We ran PBEsol on tetragonal Mg₂SSe (P4̄m2) (+1% uniaxial strain along [110]) and found that its frequency of the lowest Γ-point optical mode (negative values denote imaginary frequencies) is 96.89 cm^-1, its ε∞ (isotropic average) is 4.437 and its direction-averaged n(0) is 2.107.

We ran PBE on rhombohedral magnesium metasilicate (R32) and found that its single-crystal elastic constant C33 is 438.7 GPa and its single-crystal elastic constant C44 is 119.0 GPa.